Simulation summary

the reaction PF3* → PF2* + F* on Ni-terminated δ-Ni2Si(100) (axes b < a < c) / optB88-vdW//rev-vdW-DF2 (remark: the same calculation in rev-vdW-DF2 missed its lab check) / activation barrier from the adsorbed reactant: 1.16 eV / energy of the transition state relative to the gas-phase reactant: -0.47 eV
N on O's site in amorphous In-Ga oxide (In:Ga = 1:1), mean over sites, Fermi level at the conduction band minimum, against ½N2 and ½O2 / HISS (remark: a learned potential made the glass; not checked against measurements, and a related check on crystals missed; a single hole may be bound too weakly) / formation energy (charge 0): 4.76 eV
clean α-Al$_{2}$O$_{3}$(0001), surface Al atom (bonded to 5 O; 1.1 Å below the adsorbate-free surface's top heavy atom; one of 2 alike) beside reacted NF3 (split into NO (with O from the slab, with no bond to the surface) and 3 × F (on Al)), coverage 0.73 per nm² / r2SCAN+rVV10 (remark: other products may be lower) / shortest bond length Al-O: 1.76 Å / longest bond length Al-O: 1.91 Å
free-standing (001) slab of monoclinic (P21/c) HfO$_{2}$ with 6 cation layers, with 1 HCl taken up on each face per 26 Å² cell / HSE06 on r2SCAN+rVV10 geometries (remark: not checked against measurements) / surface energy (mean of both faces, relative to the crystal and free HCl at 0 K): 0.5 J/m² / energy relative to the bulk monoclinic (P21/c) phase and free HCl at 0 K: 125.8 meV per cation / energy change from the bare film (per HCl taken up, negative if favorable): -1.898 eV
disordered RuO2 layer on Ru(0001), with 3.8 OH per nm² (a model of ruthenium's native oxide), reaction Ru(tmm)(CO)3 → Ru(CO)3* + tmm* (Ru(tmm)(CO)3 = tricarbonyl(trimethylenemethane)ruthenium), 1.57 nm² cell / rev-vdW-DF2//r2SCAN+rVV10 (remark: not checked against measurements; its electronic state is in doubt; one patch of a glass that a learned potential made) / reaction energy (from the separated reactants to the adsorbed products): -0.04 eV
rock-salt ZrN, C$_\text{N}$ defect / GGA-PBEsol (remark: not checked against measurements) / relaxation volume: 2.0 Å³ / slope of the formation energy with tensile biaxial strain in the (001) plane: -53 meV/% / slope of the formation energy with tensile strain under uniaxial stress along [100]: -22 meV/%
bromine adatom layer on the silicon-terminated TaSi$_{2}$(10$\bar{1}$2) surface, 1.53 nm² cell / RPBE//rev-vdW-DF2 (remark: not checked against measurements; the surface itself rearranges) / mean formation energy per adsorbate (7.9 per nm², against Br2(g)): -1.21 eV / mean formation energy per adsorbate (9.2 per nm², against Br2(g)): -1.02 eV
silicon–bromine bond cleavage by HF in aqueous media on a halogen-etched silicon surface modeled as a Si(SiH$_{3}$)$_{3}$–Br cluster, no further explicit waters, etchant at 1 mol/L, direct path with no adduct / PBE0-D3(BJ)/SMD//B3LYP-D4 (remark: this method missed its lab check) / Gibbs energy of the reactant complex relative to the separated reactants (25 °C): 21.5 kJ/mol / Gibbs energy of the transition state relative to the separated reactants (Si-F forms, Si-Br breaks and H transfer, 25 °C): 153.2 kJ/mol / Gibbs energy of the product complex relative to the separated reactants (25 °C): 23.7 kJ/mol
NH$_{2}$/NH-terminated β-Si$_{3}$N$_{4}$(0001) (6.0 NH$_{2}$/nm², 6.0 NH/nm²), etch step (*N)2(*NH)Si(OH) + HF(g) → (*N)(*NH)SiF(OH) + *NH (HF breaking the Si-N back bond (to *N)), 1.50 nm² cell / transition-state theory on HSE06-D3(BJ)//r2SCAN+rVV10 (remark: r2SCAN+rVV10 missed its lab check on barriers; a higher saddle may lie on the way) / log10 of the rate of crossing the barrier in s⁻¹ (from the gas at 1 Torr, per free site, 250 °C): -11.6 / log10 of the rate of crossing the barrier in s⁻¹ (from the gas at 1 Torr, per free site, 600 °C): -6.0 / log10 of the rate constant of crossing the barrier in s⁻¹ (from the adsorbed state, 25 °C): -23.0 / log10 of the rate constant of crossing the barrier in s⁻¹ (from the adsorbed state, 250 °C): -7.8 / log10 of the rate constant of crossing the barrier in s⁻¹ (from the adsorbed state, 600 °C): 0.3
TaN (#187), random substitution of nitrogen by hydrogen, 2.9 per 100 lattice sites, or 6% of the N sites / GGA-PBEsol / shortest distance from H to the nearest H: 3.78 Å / shortest distance from H to the nearest N: 2.44 Å / shortest distance from H to the nearest Ta: 1.98 Å / shortest distance from N to the nearest N: 2.85 Å / shortest distance from N to the nearest Ta: 2.18 Å / shortest distance from Ta to the nearest Ta: 2.82 Å
Cu adatom (single) on Cu(100), top layer Cu_3Ni in composition / GGA-PBEsol (remark: not checked against measurements; the added element's arrangement is assumed) / hopping diffusion barrier in the easiest direction: 0.739 eV / barrier for exchange with a surface atom: 0.872 eV
bare NiSi(010), in the setting Pnma, whose b is the shortest axis versus amorphous SiO2 with 4.1 OH per nm², initial uptake of tricarbonyl(trimethylenemethane)ruthenium after the inhibitor (dimethylamino)trimethylsilane (100 Pa; a layer with a one-molecule gap in each cell wherever it stays, which leaves NiSi(010) with none), precursor at 10 Pa / transition-state theory on optB88-vdW//r2SCAN+rVV10 (no better than guessing on published processes) (remark: r2SCAN+rVV10 missed its lab check on sticking probabilities; first steps on ideal surfaces, not a film's selectivity; one patch of a glass that a learned potential made; the reference surface relaxed to a lower form; the slab has a lower form; this approach missed its lab check on selectivity; uptake on NiSi(010) may be too high; uptake on SiO2 is rough) / log10 of the uptake rate on NiSi(010) over that on SiO2 (150 °C): 15.7
antipolar orthorhombic (Pbca) ZrO2 with Ge on 6.25% of the cation sites and uncompensated vacancies on 1.56% of the O sites, stress-free, one quasi-random Zr30Ge2O63 cell / r²SCAN (remark: not checked against measurements) / energy relative to the polar Pca21 phase: 0.8 meV per formula unit
two-atom system of uncharged V and Te in free space, lowest electronic state found / scalar-relativistic r2SCAN / highest occupied orbital energy (1.3 Å apart): -4.19 eV / highest occupied orbital energy (1.4 Å apart): -3.69 eV / highest occupied orbital energy (1.5 Å apart): -4.08 eV / highest occupied orbital energy (1.6 Å apart): -4.33 eV / highest occupied orbital energy (1.8 Å apart): -4.04 eV / highest occupied orbital energy (2 Å apart): -4.18 eV
C$_{2}$H$_{2}$* + O* -> CHC* + OH* on Rh (111) / r2SCAN+rVV10//rev-vdW-DF2 (remark: the same calculation in rev-vdW-DF2 missed its lab check; the slab's lower magnetic state isn't used) / activation barrier from the separately adsorbed reactants: 1.80 eV
rhombohedral LaAlO3 (R-3c), Mg on Al's site, charge -1, atom: O with 1 Al at 1.84 Å, 1 Mg at 2.00 Å and 4 La at 2.46 to 2.88 Å, 2.0 Å from the defect / r2SCAN ΔSCF (remark: such values missed their lab check) / core-level O 1s binding-energy shift (relative to the perfect crystal): -0.51 eV / initial-state part of the O 1s shift (relative to the perfect crystal): -0.49 eV / final-state (screening) part of the O 1s shift (relative to the perfect crystal): -0.02 eV
N(Si)2 dangling-bond defect near the interfaces of Si$_{3}$N$_{4}$ with the polar faces of Al$_{0.25}$Ga$_{0.75}$N, 3.4 Å into the amorphous Si3N4 from interface 2, the N face, (000-1), of Al0.25Ga0.75N against Si3N4, Fermi level at the VBM of Al0.25Ga0.75N, against H2 molecules / HSE (remark: one site in one model; not checked against measurements) / formation energy from the H-passivated site (charge 0): 2.15 eV / formation energy from the H-passivated site (charge -1): 4.11 eV
C (#227), Mg$_\text{C}$ defect, charge 0, spin 1, about C3v symmetry / HSE (remark: such values missed their lab check; not corrected for spin contamination) / zero-field splitting D (spin-spin part only): 2302 MHz / size of the zero-field splitting E (spin-spin part only): 0.00 MHz
Ru (#194), Mo$_\text{Ru}$ defect / r²SCAN / relaxation volume (216-site supercell): 2.0 Å³ / distance from the defect atom to the nearest Ru atom: 2.65 Å / Bader charge of the Mo defect atom: 0.85 e
Cl on S's site with added H near the interface of amorphous HfO2 on monolayer MoS2, 1.3 Å into the monolayer MoS2 from interface 1 / TASK (remark: one site in one model; shallow levels aren't counted) / stable charge with the Fermi level at the VBM of monolayer MoS2: 2 e / stable charge with the Fermi level at the CBM of monolayer MoS2: 1 e
amorphous MoO$_{3}$ with 4.1 × 10¹⁴ OH/cm² (model of Mo native oxide), reaction C3H9Si* + H2 → C3H10Si + H* at a full inhibitor layer of (dimethylamino)trimethylsilane (bound by SiMe3(NMe2) + H* → SiC3H9* + C2H7N; 2.7 per nm²), 1.46 nm² cell, gas at 10 Pa / transition-state theory on r2SCAN+rVV10 (remark: this method missed its lab check on layers' densities and losses; one patch of a glass that a learned potential made; with estimated vibrations) / log10 of the prefactor of the reaction from the adsorbed state in s⁻¹ (250 °C): 11.2 / log10 of the rate constant of the reaction from the adsorbed state in s⁻¹ (250 °C): -11.5
α-AlF$_{3}$ (#167), Si$_\text{F}$ defect / HSE (remark: the host's gap may be too narrow) / transition level above valence band (-2/-3): 9.91 eV / transition level below conduction band (-2/-3): 0.63 eV
methylated a-SiO$_{2}$ slab modeling SiOCH, bearing 2.8 Si-CH$_{3}$ groups and 1.4 OH groups per nm², reaction O-H* + Ru(EtCp)(dmpd) → O-Ru(EtCp)* + Hdmpd (Ru(EtCp)(dmpd) = (2,4-dimethylpentadienyl)(ethylcyclopentadienyl)ruthenium) at a full inhibitor layer of acetic acid (bound by AcOH + OH* → C2H3O2* + H2O; 0.7 per nm²), 1.45 nm² cell, gas at 10 Pa / transition-state theory on rev-vdW-DF2//r2SCAN+rVV10 (remark: not checked against measurements; one patch of a glass that a learned potential made; the slab may have a lower form; the top may be a constrained point on the way into the layer; with estimated vibrations) / log10 of the net rate per site in s⁻¹, ignoring competing reactions (150 °C): -16.2 / log10 of the net rate per site in s⁻¹, ignoring competing reactions (250 °C): -12.2 / log10 of the net rate per site in s⁻¹, ignoring competing reactions (350 °C): -10.0
two-atom system of uncharged Cl and Tl in free space, lowest electronic state found, relative to the separate atoms / scalar-relativistic PBE0 (remark: not checked against measurements; lacks spin-orbit coupling, which matters here) / interaction energy (1.6 Å apart): 10.33 eV / interaction energy (1.8 Å apart): 1.764 eV / interaction energy (2 Å apart): -2.145 eV / interaction energy (2.2 Å apart): -3.794 eV
gas-phase dissociative ionization e⁻ + GaMe(OSiH3) → Ga(OSiH3)⁺ + CH3 + 2 e⁻ / B2GP-PLYP-D3(BJ)//ωB97X-D3(BJ) (remark: not checked against measurements) / thermochemical threshold energy at 0 K: 10.34 eV
polar orthorhombic (Pca21) HfO2 with La on 6.25% of the cation sites and compensating vacancies on 1.56% of the O sites, (001) film at -3% biaxial strain, one quasi-random Hf30La2O63 cell, single domain, axis 1 the long one and 3 along the polarization as counted from fluorite / r2SCAN+rVV10 (remark: not checked against measurements; functionals disagree widely) / piezoelectric constant e33: -0.29 C/m²
reaction of water with Si(OH)$_{2}$F–CH$_{2}$SiH$_{3}$ (model compound for SiC or SiCO) that cleaves the Si–C linkage in aqueous solution, 3 further explicit waters, in pure water, associative path / ωB97M-V/SMD//B3LYP-D4 (remark: this method missed its lab check) / Gibbs energy barrier at 25 °C (largest rise from the reactants or any minimum reached first): 171.8 kJ/mol / log10 of the Eyring rate per bond in s⁻¹ (25 °C, in pure water): -17.3
amorphous In-Ga-Zn oxide (In:Ga:Zn = 10:1:1), O atom (bonded to 1 In and 2 Ga at 1.82 to 2.20 Å), defect-free, quenched sample 1 / r2SCAN with semicore states (remark: such values missed their lab check; a learned potential made the glass) / quadrupole coupling C_Q of ¹⁷O: 4.64 MHz
polar orthorhombic (Pca21) HfO$_{2}$ with Zr on 75% of the cation sites, stress-free, one quasi-random Zr24Hf8O64 cell, single domain, axis 1 the long one and 3 along the polarization as counted from fluorite / GGA-PBEsol (remark: not checked against measurements) / elastic constant C11: 375 GPa / elastic constant C22: 382 GPa / elastic constant C33: 370 GPa / elastic constant C23: 127 GPa / elastic constant C13: 114 GPa / elastic constant C12: 149 GPa
CoAl (Pm-3m), randomly placed Co atoms on Al sites, 11.8 per 100 lattice sites, or 24% of the Al sites, begun with parallel moments / GGA-PBEsol / typical distance from Al to the nearest Al: 2.80 Å / typical distance from Al to the nearest Co: 2.41 Å / typical distance from Co to the nearest Co: 2.41 Å
the reaction AlH(N(CH3)2)2* → AlH(N(CH3)2)* + N(CH3)2* on Al-terminated RuAl(100) / rev-vdW-DF2 (remark: this method missed its lab check) / activation barrier from the adsorbed reactant: 1.32 eV / energy of the transition state relative to the gas-phase reactant: -2.00 eV
clean Ir(111) surface, Cl atom (in Cl3MoO; bonded to Mo) of reacted MoOCl4 (split into Cl3MoO (on Ir) and Cl (on Ir)), coverage 0.98 per nm² / r2SCAN ΔSCF on r2SCAN+rVV10 geometries (remark: not checked against measurements; other products may be lower) / initial-state part of the Cl 2p3/2 shift (relative to Cl bonded to Mo in gaseous MoOCl4, after adding the adsorbate-free surface's work function): -0.29 eV